Simulation summary

We ran transition-state theory on HSE06-D3(BJ)//r2SCAN+rVV10 on the reaction O-H* + Zr(NMe2)4 → O-Zr(NMe2)3* + HNMe2 (Zr(NMe2)4 = tetrakis(dimethylamido)zirconium) at a full inhibitor layer of bis(dimethylamino)dimethylsilane (bound by SiMe2(NMe2)2 + H* → SiC4H12N* + C2H7N; 2.1 per nm²), less one molecule per cell, on a-SiO2 slab with 4.1 surface OH per nm² (1.45 nm² slab cell, gas phase at 10 Pa) (remark: not checked against measurements; an upper limit; one patch of a glass that a learned potential made; the reference layer relaxed to a lower form; the slab has a lower form; with estimated vibrations) and found that its log₁₀ of the net reaction rate per surface site (s⁻¹) at 150 °C, side reactions ignored is 4.2, its log₁₀ of the net reaction rate per surface site (s⁻¹) at 250 °C, side reactions ignored is 4.1 and its log₁₀ of the net reaction rate per surface site (s⁻¹) at 350 °C, side reactions ignored is 4.1.